DFT results

ordered BaCd₀.₅Zn₀.₅OS(112̄0) (P3m1), 8.2 Å thick by GGA-PBEsol => conduction band minimum below the vacuum level 2.2 eV
HfVS₂Se₂, neutral missing Hf atom (Va_Hf) in a sheet, supercell of 36 atoms by DFT-LDA => DOS within ~0.4 eV of E_F 0.455 states/eV per atom, spin polarization P close to the Fermi level 26.42 %, total spin moment per cell 2.851 μ_B, max. atomic spin moment m_s 0.625 μ_B